At the RPBE//rev-vdW-DF2 level, H2 adsorbed on Ru(0001) precovered with 9.8 NH per nm² (1.02 nm² cell) (remark: the same calculation in rev-vdW-DF2 missed its lab check on clean surfaces; it may split as it lands; it binds differently on the clean surface) shows a change in E_ads with respect to the pristine surface (positive = less strongly bound) of 0.30 eV.